Computed values

According to DFT (r2SCAN), a nitrogen dangling bond with three Ga neighbours plus an added H atom, near the interface of Si$_3$N$_4$ grown on the polar faces of GaN (N-face GaN(000-1)/Si$_3$N$_4$, interface no. 2, 1.0 Å on the GaN side) (remark: one site in one model; a lower structure may be missing; not checked against measurements) has an energy gain on capture of a free H atom (positive if bound) without change of the charge state 0 of 4.62 eV, a H BE w.r.t. isolated atom (Fermi level at GaN VB maximum, positive = bound) of 4.62 eV, an energy cost of removing the bound H as a free atom with E$_F$ at mid-gap of GaN of 4.35 eV and a binding energy with respect to free atomic hydrogen for a Fermi level at the GaN conduction-band edge (positive means favourable) of 3.17 eV.
At the rev-vdW-DF2//r2SCAN+rVV10 level, HfCp(NMe2)3 adsorbed on fluorinated rutile SnO2(110), with 4.7 terminal F and 4.7 bridging F per nm² (molecular adsorbate, areal density 0.78 nm⁻²) (remark: not checked against measurements; the gap nearly closes, so it's sensitive to the cell and method; depends on the slab's thickness; at best metastable, as a reacted form is lower in r2SCAN+rVV10) shows an adsorption energy E$_{ads}$ (negative = exothermic) of -2.06 eV.
According to DFT (r2SCAN), the Be-C pair ($\mathrm{Be_{B}}$–$\mathrm{C_{B}}$) in BN (space group F-43m) (Cs-symmetric defect, net charge 0) has a mean C–N distance (defect C to 4 N neighbours) of 1.502 angstrom, a mean Be–N distance (defect Be to 4 N neighbours) of 1.650 angstrom and a net spin magnetic moment of 0 Bohr magnetons.
According to rev-vdW-DF2//r2SCAN+rVV10, the etch step *Ti + *OH + HCl(g) → *Ti-Cl + H2O(g) (HCl turning OH into H2O) on hydroxylated anatase TiO$_2$(001) bearing 4.7 terminal OH groups per nm² (1.28 nm² slab cell) (remark: not checked against measurements; a better way to the gas may need less) has a highest overall barrier between any state and a later state, with the desorption step counted of 1.63 eV.
At the hybrid DFT (HSE06) level, the Nb-F pair ($\mathrm{Nb_{Zr}}$–$\mathrm{F_{i}}$) in baddeleyite (ZrO$_2$) (charge +1, spin 1/2, about C1 symmetry, nucleus: F with 2 O at 2.11 to 2.36 Å and 3 Zr at 2.25 to 2.44 Å, part of the defect, 2.11 Å from the atom with the most spin) (remark: a lower, rearranged state exists; in a test radical the isotropic part was over 25% off the all-electron value) shows a principal fluorine-19 hyperfine coupling closest to zero of 135 MHz, a principal fluorine-19 hyperfine coupling of intermediate magnitude of 141 MHz, a largest-magnitude ¹⁹F HFC tensor principal component of 665 MHz and a core contribution to the ¹⁹F Fermi-contact hyperfine coupling of -121 MHz.
According to transition-state theory on HSE06-D3(BJ)//r2SCAN+rVV10, the reaction O-H* + CrO2Cl2 → O-CrO2Cl* + HCl (first ligand exchange) on α-cristobalite SiO2(101) with 4.9 single silanols per nm² (1.63 nm² cell) (remark: r2SCAN+rVV10 missed its lab check on barriers) has a decadic logarithm of the rate per available site in 1/s, from the gas phase over the barrier, at 1 Torr and 100 °C of -2.8, a decadic logarithm of the rate per available site in 1/s, from the gas phase over the barrier, at 1 Torr and 200 °C of -2.2, a decadic logarithm of the rate per available site in 1/s, from the gas phase over the barrier, at 1 Torr and 300 °C of -1.7, a decadic logarithm of the rate per available site in 1/s, from the gas phase over the barrier, at 1 Torr and 400 °C of -1.4, a log10 k (s⁻¹) for barrier crossing from the adsorbed state, 100 °C of 2.7 and a log10 k (s⁻¹) for barrier crossing from the adsorbed state, 200 °C of 4.6.
At the transition-state theory on RPBE with PBEsol's prefactor level, an isolated P adatom on W(211) (remark: the same calculation in r2SCAN+rVV10 missed its lab check on barriers) shows a k$_{hop}$,2 per path, second-easiest direction (T = 25 °C) of 0.00023 s⁻¹, a k$_{hop}$,2 per path, second-easiest direction (T = 100 °C) of 0.43 s⁻¹, a k$_{hop}$,2 per path, second-easiest direction (T = 250 °C) of 2300 s⁻¹ and a k$_{hop}$,2 per path, second-easiest direction (T = 400 °C) of 270000 s⁻¹.
According to DFT (r2SCAN), a regular Si-Si bond near the SiO$_2$/Si(001) interface (model 3) (1.6 Å into the Si from interface 1, total charge 0, reaction: Si-Si + HCl → Si-Cl + H-Si) (remark: one path at one site in one model; more than one step, with one saddle converged; not checked against measurements) has a ΔE$_{TS}$ vs. neutral site + HCl(g) of 1.90 eV.